Compound; Space group; Case; Theory; Remark; Result
wurtzite AlN; P63mc; Al on N's site, charge +3, spin 1/2, about C1 symmetry, nucleus: N with 4 Al at 1.83 to 1.93 Å, 2.82 Å from the atom with the most spin; DD-PBE0 on HSE06 geometries; this charge is never the stable one; "isotropic ¹⁴N hyperfine coupling a 16.6 MHz; axial ¹⁴N hyperfine coupling b (A∥ = a + 2b) 2.62 MHz; quadrupole coupling eQVzz/h of ¹⁴N -0.28 MHz; net spin on the atom (in its Voronoi cell) 0.058 electrons"
β-Si3N4; P63/m; C on N's site next to Ge on Si's site, charge 0, spin 1/2, on the N site with 3 Si at a mean 1.73 Å, about Cs symmetry, nucleus: N with 3 Si at 1.73 Å, 2.85 Å from the atom with the most spin, mean of 2 alike; PBEsol on HSE06 geometries; -; "isotropic ¹⁴N hyperfine coupling a 2.16 MHz; axial ¹⁴N hyperfine coupling b (A∥ = a + 2b) 1.02 MHz; quadrupole coupling eQVzz/h of ¹⁴N -2.11 MHz; net spin on the atom (in its Voronoi cell) 0.017 electrons"
wurtzite GaN; -; nickel interstitial, charge +1, spin 1/2, about Cs symmetry, nucleus: N with 1 Ni at 1.92 Å and 4 Ga at 1.93 to 2.10 Å, 1.92 Å from the atom with the most spin; r2SCAN on HSE06 geometries; in a test radical the isotropic part was over 25% off the all-electron value; "isotropic ¹⁴N hyperfine coupling a 6.08 MHz; axial ¹⁴N hyperfine coupling b (A∥ = a + 2b) 4.22 MHz"
sinoite (Si2N2O); -; copper on the silicon site, charge +1, spin 2, about C1 symmetry, nucleus: N with 2 Si at 1.74 to 1.75 Å and 1 Cu at 1.88 Å, 1.88 Å from the atom with the most spin; r2SCAN on HSE06 geometries; in a test radical the isotropic part was over 25% off the all-electron value; "isotropic ¹⁴N hyperfine coupling a 14.6 MHz; axial ¹⁴N hyperfine coupling b (A∥ = a + 2b) 5.53 MHz"